Q: What does r²SCAN ΔSCF on r²SCAN+rVV10 geometries give for a Si atom (bonded to 4 Cl) of intact adsorbed SiCl4 on Ir(111), with a quarter layer of O in fcc hollows (2×2) (coverage 0.98 per nm²) (remark: its lab check passed, but had no case like this; at best metastable, as a reacted form is lower)?
A: The Si 2p3/2 core-level binding energy (CLBE, Fermi-level reference, aligned to one measured peak) is 103.26 eV.

Task: estimate the HSE06 ΔSCF on r²SCAN+rVV10 geometries result for a Si atom (in Cl3H2HfO3Si; bonded to 3 O, and to O of the surface) of the adsorbed product of the step Si-O-H* + HfCl4 → Si-O-HfCl3* + HCl (earlier: SiCl4 binds at O-H and loses Cl as HCl, then H2O replaces the grafted group's Cl with OH, releasing HCl (three times)) on α-cristobalite SiO2(101) surface with 4.9 single silanol groups per nm² (coverage 0.61 per nm²) (remark: its lab check passed, but had no case like this; the product may have lower forms).
Answer: binding energy E_b of the silicon 2p3/2 level with respect to the vacuum level of the surface without adsorbates (calibrated to one measured line) 108.31 eV and binding energy offset of the silicon 2p3/2 photoemission peak from the substrate's own peak -0.38 eV

Q: What does HSE06 ΔSCF on r²SCAN+rVV10 geometries give for a Si atom (in SiH3; bonded to 3 H, and to O of the surface) of reacted Si2H6 (split into SiH3 (on Si) and H4OSi (with OH from the slab, with no bond to the surface)) on Si(100)(2×1) with 0.5 ML OH and 0.5 ML H paired on each dimer, with OH confined to one side of the row (coverage 0.85 per nm²) (remark: its lab check passed, but had no case like this; other products may be lower)?
A: The binding energy E_b of the silicon 2p3/2 level with respect to the vacuum level of the surface without adsorbates (calibrated to one measured line) is 105.84 eV and the binding energy offset of the silicon 2p3/2 photoemission peak from the substrate's own peak is 2.16 eV.

Q: What does HSE06 ΔSCF on r²SCAN+rVV10 geometries give for Si3N4(0001) (β phase, NH2: 6.0 nm⁻², NH: 6.0 nm⁻²) (remark: its lab check passed, but had no case like this)?
A: The interior Si 2p3/2 BE (depth ≈ 4 Å, vs. E_vac, one-point calibration to experiment) is 104.68 eV and the interior N 1s BE (depth ≈ 4 Å, vs. E_vac, one-point calibration to experiment) is 400.44 eV.

Q: What does r²SCAN ΔSCF on r²SCAN+rVV10 geometries give for a surface Si atom (bonded to H, 3 Co and 2 Si, and to Ge of the adsorbate; 0.1 Å below the adsorbate-free surface's top heavy atom) beside reacted GeH4 (split into GeH2 (on Co and Si) and 2 × H (on Si)) on uncovered (111) face of CoSi2 with a terminal silicon–cobalt–silicon trilayer (coverage 0.91 per nm²) (remark: its lab check passed, but had no case like this; other products may be lower)?
A: The Si 2p3/2 core-level binding energy (CLBE, Fermi-level reference, aligned to one measured peak) is 99.41 eV, the binding energy offset of the silicon 2p3/2 photoemission peak from the substrate's own peak is 0.02 eV, the initial-state component of the Si 2p3/2 binding energy shift with respect to the substrate line is -0.02 eV and the final-state term of ΔE_B(Si 2p3/2) relative to the substrate peak is 0.04 eV.

Task: estimate the r²SCAN ΔSCF on r²SCAN+rVV10 geometries result for a surface Si atom (bonded to H, 4 Ni and Si; 0.1 Å above the adsorbate-free surface's top heavy atom) beside reacted HBr (split into Br (on Si) and H (on Si)) on bare NiSi(010), in the setting Pnma, whose b is the shortest axis (coverage 0.89 per nm²) (remark: its lab check passed, but had no case like this; the thin slab distorts; the surface is metastable, as it has a lower form; other products may be lower).
Answer: Si 2p3/2 core-level binding energy (CLBE, Fermi-level reference, aligned to one measured peak) 99.13 eV, binding energy offset of the silicon 2p3/2 photoemission peak from the substrate's own peak -0.44 eV, initial-state component of the Si 2p3/2 binding energy shift with respect to the substrate line -0.54 eV and final-state term of ΔE_B(Si 2p3/2) relative to the substrate peak 0.10 eV

Task: estimate the PBEsol ΔSCF on r²SCAN+rVV10 geometries result for a Si atom (in SiH2; bonded to 2 H, and to 2 O of the surface) of reacted SiH2Cl2 (split into SiH2 (on O) and 2 × Cl (on Zr)) on hydroxylated monoclinic ZrO2(-111), with 4.5 bridging OH per nm² (coverage 0.75 per nm²) (remark: its lab check passed, but had no case like this; other products may be lower).
Answer: binding energy E_b of the silicon 2p3/2 level with respect to the vacuum level of the surface without adsorbates (calibrated to one measured line) 106.20 eV

Task: estimate the PBEsol ΔSCF on r²SCAN+rVV10 geometries result for a Si atom (bonded to 3 H and N, and to Si and Ti of the surface) of intact adsorbed trisilylamine on bare C54-phase TiSi2(001) (coverage 0.64 per nm²) (remark: its lab check passed, but had no case like this; the thin slab distorts; the surface is metastable, as it has a lower form; at best metastable, as a reacted form is lower; a bond of the surface opens).
Answer: Si 2p3/2 core-level binding energy (CLBE, Fermi-level reference, aligned to one measured peak) 100.59 eV and binding energy offset of the silicon 2p3/2 photoemission peak from the substrate's own peak 1.43 eV

Q: What does PBEsol ΔSCF on r²SCAN+rVV10 geometries give for a Si atom (in C3H9Si; bonded to 3 C, and to O of the surface) of the adsorbed product of the step O-H* + SiMe3(NMe2) → O-SiMe3* + HNMe2 on Si0.5Ge0.5(100) with every Si–Ge dimer saturated by OH (on Si) and H (on Ge), adjacent dimers in a row oppositely oriented (coverage 0.82 per nm²) (remark: its lab check passed, but had no case like this; one random arrangement of the alloy; the product may have lower forms)?
A: The binding energy E_b of the silicon 2p3/2 level with respect to the vacuum level of the surface without adsorbates (calibrated to one measured line) is 105.45 eV and the binding energy offset of the silicon 2p3/2 photoemission peak from the substrate's own peak is 1.69 eV.

Task: estimate the r²SCAN ΔSCF on r²SCAN+rVV10 geometries result for a Si atom (in ClSi; bonded to Cl, and to 3 Co of the surface) of reacted Si2Cl6 (split into Cl3Si2 (on Co) and 3 × Cl (on Co)) on bare Co(0001) (coverage 1.19 per nm²) (remark: its lab check passed, but had no case like this; other products may be lower).
Answer: Si 2p3/2 core-level binding energy (CLBE, Fermi-level reference, aligned to one measured peak) 99.87 eV

Task: estimate the RPBE ΔSCF on r²SCAN+rVV10 geometries result for a Si atom (bonded to 3 Cl and Si) of intact adsorbed Si2Cl6 on Ru(0001)-(2×2) with 0.25 ML of O in hcp sites (coverage 0.99 per nm²) (remark: its lab check passed, but had no case like this; at best metastable, as a reacted form is lower).
Answer: Si 2p3/2 core-level binding energy (CLBE, Fermi-level reference, aligned to one measured peak) 101.52 eV

Q: What does HSE06 ΔSCF on r²SCAN+rVV10 geometries give for a Si atom (in C3H9Si; bonded to 3 C, and to O of the surface) of the adsorbed product of the step O-H* + SiMe3(NMe2) → O-SiMe3* + HNMe2 on OH-terminated GaN(0001) with H2O replacing OH on one in four of the top Ga atoms (coverage 0.95 per nm²) (remark: its lab check passed, but had no case like this; the slab has an unscreened polarization field; the surface is metastable, as it has a lower form; the slab's own field lowers the top's lines by roughly 0.2 eV against the substrate's; the product may have lower forms)?
A: The binding energy E_b of the silicon 2p3/2 level with respect to the vacuum level of the surface without adsorbates (calibrated to one measured line) is 105.33 eV.